First-principles data

crystal & case & theory & remark & energy of the segregated solute minus that of the solute on a substitutional site in bulk Rh [eV] \\
\hline
Pt-doped Rh Σ5 (210)[001] symmetric tilt grain boundary (fcc) & substituting on the most open Rh site, one solute atom per 0.81 nm² & DFT (r2SCAN) & this method missed its lab check & -0.29 \\